DFT results

formula	space group	theory	optical reflectivity R at 450 nm [%]	optical reflectivity R at 550 nm [%]	optical reflectivity R at 633 nm [%]	optical reflectivity R at 650 nm [%]
MgPtSi	Pnma, no. 62	r2SCAN meta-GGA	50	60	66	67